MgGeO3 in Cm, +1% uniaxial strain along [100], other dimensions held
functional: r2SCAN
electron band mass: 0.30 mₑ

InCuBr₄ in C2/m, no. 12, under 0.5 GPa
functional: PBE+D3(BJ)
electron band mass: 0.37 mₑ

half-Heusler NiScSb in F4̄3m, no. 216
functional: revPBE
electron band mass: 0.81 mₑ

chromous iodide (CrI₂) in P2₁, no. 4, biaxially strained by +3% in the (010) plane
functional: PBE+D3(BJ)
remark: doubtful: the gap is so narrow that the bands may be inverted
electron band mass: 1.02 mₑ

Ti2Si3C5 in P3m1, on the lattice of Hf2Si3C5
functional: PBEsol
remark: doubtful
electron band mass: 0.91 mₑ

Ga2SiO5 in Pnnm
functional: r2SCAN+D3(BJ)
electron band mass: 0.36 mₑ

IrLiCs₂C₆N₆ in Fm3̄m, no. 225
functional: PBEsol
electron band mass: 0.55 mₑ

Al2GaAs3 in I-4m2, +2% biaxial strain in the (110) plane
functional: LDA
remark: doubtful
electron band mass: 0.08 mₑ